Computed values

amorphous HfO2 with 6.7 OH per nm², HfCl4 adsorbed on a full inhibitor layer of trichloro(propyl)silane (bound by Si(nPr)Cl3 + H* → SiC3H7Cl2* + HCl; 2.5 per nm²), less one molecule per cell,, 1.19 nm² cell, gas at 10 Pa
functional: transition-state theory on HSE06-D3(BJ)//r2SCAN+rVV10
remark: not checked against measurements; one patch of a glass that a learned potential made; with estimated vibrations
log₁₀ of the equilibrium fractional surface coverage of the undissociated molecule at 250 °C, reactions excluded: 0.0

bare Cu(111), reaction CoCp(CO)2 → C7H4CoO2* + H* (by C-H scission; CoCp(CO)2 = dicarbonyl(cyclopentadienyl)cobalt), 0.88 nm² cell
functional: rev-vdW-DF2//r2SCAN+rVV10
remark: r2SCAN+rVV10 missed its lab check on barriers; a structure isn't fully relaxed
activation barrier from the adsorbed state: 1.31 eV

bare TiN(100), reaction [C6H6N]* + Mo(CO)6 → [C6H6N]Mo(CO)5* + CO at a full inhibitor layer of aniline (bound by aniline → C6H6N* + ½ H2; 4.5 per nm²), less one molecule per cell,, 1.78 nm² cell, gas at 10 Pa
functional: transition-state theory on optB88-vdW//r2SCAN+rVV10
remark: not checked against measurements; with estimated vibrations
log10(k_rev/s⁻¹) at 250 °C: 8.5
base-10 logarithm of the reactive sticking coefficient, 250 °C: -14.8

amorphous MoO3 slab with a surface OH density of 4.1 per nm², modeling the native oxide on molybdenum, reaction O-[C5H5N]* + MoO2Cl2 → O-MoOCl2(O[C5H5N])* at a full inhibitor layer of pyridine (bound by pyridine → C5H4N* + H*; 2.0 per nm²), less one molecule per cell,, 1.46 nm² cell
functional: HSE06-D3(BJ)//r2SCAN+rVV10
remark: not checked against measurements; one patch of a glass that a learned potential made
reaction energy from the separated reactants to the adsorbed products: 0.15 eV

a-SiO2 with a surface OH coverage of 4.1 per nm², (ethylcyclopentadienyl)(pyrrolyl)ruthenium adsorbed on a full inhibitor layer of (dimethylamino)trimethylsilane (bound by SiMe3(NMe2) + H* → SiC3H9* + C2H7N; 2.8 per nm²), 1.45 nm² cell, gas at 10 Pa
functional: transition-state theory on HSE06-D3(BJ)//r2SCAN+rVV10
remark: not checked against measurements; one patch of a glass that a learned potential made; the slab has a lower form; with estimated vibrations
log₁₀ of the equilibrium fractional surface coverage of the undissociated molecule at 250 °C, reactions excluded: -8.4

Si(110):H with one Si–H bond per top-layer atom, reaction Si-H* + Hf(MeCp)2Me(OMe) → Si-Hf(MeCp)2(OMe)* + CH4 (Hf(MeCp)2Me(OMe) = methoxo(methyl)bis(methylcyclopentadienyl)hafnium), 1.25 nm² cell, gas at 10 Pa
functional: transition-state theory on optB88-vdW//r2SCAN+rVV10
remark: r2SCAN+rVV10 missed its lab check on sticking probabilities
log10 of the net rate per site in s⁻¹ at 150 °C, ignoring competing reactions: -11.6
log10 of the net rate per site in s⁻¹ at 250 °C, ignoring competing reactions: -9.9
log10 of the net rate per site in s⁻¹ at 350 °C, ignoring competing reactions: -8.7
log10 of the net rate per site in s⁻¹ at 450 °C, ignoring competing reactions: -7.8

clean W(110), tetrakis(dimethylamido)hafnium adsorbed on a full inhibitor layer of octylphosphonic acid (bound by OctPO3H2 → PC8H18O3* + ½ H2; 5.4 per nm²), 1.48 nm² cell, gas at 10 Pa
functional: transition-state theory on rev-vdW-DF2//r2SCAN+rVV10
remark: not checked against measurements; with estimated vibrations
log₁₀ of the equilibrium fractional surface coverage of the undissociated molecule at 250 °C, reactions excluded: -10.9

(0001) face of ruthenium with atomic oxygen adsorbed in one of every four hcp hollows (2×2 periodicity), reaction MoO2Cl2 → MoO2Cl* + Cl* at a full inhibitor layer of aniline (bound by aniline → C6H6N* + ½ H2; 4.0 per nm²), 1.76 nm² cell, gas at 10 Pa
functional: transition-state theory on optB88-vdW//r2SCAN+rVV10
remark: not checked against measurements; from a constrained structure, not a true saddle; the inhibitors move aside, over an unknown barrier; the product can fall back, so it assumes a further step that takes 1 s; the top may be a constrained point on the way into the layer; with estimated vibrations
log10 of the net rate per site in s⁻¹ at 250 °C, ignoring competing reactions: -16.5
log10 of the net rate per site in s⁻¹ at 400 °C, ignoring competing reactions: -15.8
log10 of the net rate per site in s⁻¹ at 550 °C, ignoring competing reactions: -15.3

a-Ta2O5 (4.7 OH/nm²) bearing O-Ru(EtCp)* formed by O-H* + Ru(EtCp)(dmpd) → O-Ru(EtCp)* + Hdmpd, reaction Ru(EtCp)* + H2 → RuH(EtCp)* + H* (with that H on an atom that held the fragment), 1.27 nm² cell
functional: r2SCAN+rVV10
remark: one patch of a glass that a learned potential made; the precursor's own reaction is doubtful; the slab has a lower form
d_H-O (new bond, product state): 0.98 Å
d_Ru-H (new bond, product state): 1.63 Å

pristine cubic TaN(100), distorted, reaction hexyne → C6H9* + H* (by C-H scission, on the surface's metal atoms; hexyne = 3-hexyne), 1.54 nm² cell
functional: rev-vdW-DF2//r2SCAN+rVV10
remark: r2SCAN+rVV10 missed its lab check on barriers; a structure isn't fully relaxed; its electronic state is in doubt; the ideal slab's distortion is peculiar to this cell
activation barrier from the adsorbed state: 1.17 eV
E_TS − E(separated reactants): -0.90 eV

a-Al2O3 with a surface OH coverage of 7.2 per nm², reaction C8H11O3Si* + H2 → C8H12O3Si + H* at a full inhibitor layer of trimethoxy(phenyl)silane (bound by SiPh(OMe)3 + H* → SiC8H11O2* + CH4O; 1.8 per nm²), 1.11 nm² cell
functional: r2SCAN+rVV10
remark: crowded by its periodic images; one patch of a glass that a learned potential made; the slab has a lower form
d_TS(H–O) of the bond formed in the reaction: 1.14 Å
d_TS(H–Al) of the bond formed in the reaction: 1.76 Å
interatomic H–H distance at the TS for a bond that breaks: 1.14 Å
minimum possible magnitude of the transition state's imaginary frequency: 968 1/cm

Cl/Si(100)-(2×1) (1 Cl per dimer atom) vs a-SiO2 (OH density 4.1 nm⁻²), initial uptake of tricarbonyl(trimethylenemethane)ruthenium with no inhibitor, precursor at 10 Pa
functional: transition-state theory on rev-vdW-DF2//r2SCAN+rVV10 (no better than guessing on published processes)
remark: this method missed its lab check on sticking probabilities; first steps on ideal surfaces, not a film's selectivity; one patch of a glass that a learned potential made; the reference surface relaxed to a lower form; the slab has a lower form; this approach missed its lab check on selectivity
log10 uptake rate ratio (Cl-terminated Si/SiO2) at 150 °C: -13.5

clean Mo(110), reaction MoF6 → MoF6* (between the inhibitors) at a full inhibitor layer of trimethoxy(propyl)silane (bound by Si(nPr)(OMe)3 → SiC5H13O2* + CH2O* + ½ H2; 2.0 per nm²), 1.54 nm² cell, gas at 10 Pa
functional: transition-state theory on r2SCAN+rVV10
remark: not checked against measurements; from a constrained structure, not a true saddle; other bonds change too; the top may be a constrained point on the way into the layer; with estimated vibrations
log10(k_rev/s⁻¹) at 400 °C: -5.1

clean Rh(111), reaction Hf(NMe2)4 → Hf(NMe2)3* + NMe2* (Hf(NMe2)4 = tetrakis(dimethylamido)hafnium) at a full inhibitor layer of aniline (bound by aniline → C6H6N* + ½ H2; 3.0 per nm²), 0.99 nm² cell, gas at 10 Pa
functional: transition-state theory on rev-vdW-DF2//r2SCAN+rVV10
remark: not checked against measurements; an unconfirmed saddle; its electronic state is in doubt; r2SCAN+rVV10's magnetism here may be an artefact; the inhibitors move aside, over an unknown barrier; with estimated vibrations
log10[k(250 °C)/s⁻¹] for the adsorbed precursor state reacting: -6.4

β-Si3N4(0001) with 6.0 Cl and 6.0 NH per nm², HfCl4 adsorbed, 1.50 nm² cell, gas at 10 Pa
functional: transition-state theory on HSE06-D3(BJ)//r2SCAN+rVV10
remark: not checked against measurements
log₁₀ of the equilibrium fractional surface coverage of the undissociated molecule at 250 °C, reactions excluded: -8.6